Calculated properties

clean (2×2) adatom-reconstructed Si(111) surface, with rest atoms, after uptake of 3.9 F atoms/nm², simulation cell with a 1.53 nm² cross-section parallel to the surface
functional: r2SCAN+rVV10
remark: from a provisional projection
mean ICOHP per F–Si bond, added F with 1 Si neighbours: -7.96 eV
ICOBI bond index of the F–Si bonds, averaged over added F with Si coordination number 1: 0.65

gaseous Ti(C5Me5)H3⁻, doublet, anion of: trihydrido(pentamethylcyclopentadienyl)titanium
functional: ωB97X-D3(BJ)
length of the shortest bond between central Ti and ligand C: 2.328 Å
maximum Ti–C distance (central atom to ligand): 2.439 Å
length of the shortest bond between central Ti and ligand H: 1.798 Å
maximum Ti–H distance (central atom to ligand): 1.833 Å
smallest C5Me5-Ti-H angle: 107 degrees
largest C5Me5-Ti-H angle: 130 degrees

vacuum-separated HfO$_{2}$ (001) slab containing 6 cation planes and constructed from the tetragonal structure (space group P42/nmc), hkl for a 3.6 × 3.6 × 5.2 Å cell, ε$_{biax}$ = +3%, bare
functional: PBEsol on r2SCAN+rVV10 geometries
remark: not checked against measurements
total energy of the uncleaved crystal at matching strain relative to that of undeformed monoclinic bulk (space group P21/c): 240.7 meV per cation

a single Mn adatom on bare wurtzite ZnO(10-10)
functional: HSE06+D3(BJ)//r2SCAN+rVV10
remark: the same calculation in r2SCAN+rVV10 missed its lab check on metal adatoms; the adatom is metastable, as it's lower once it enters or rearranges the surface
energy of adsorption from the free atom (negative for stable adsorption): -1.963 eV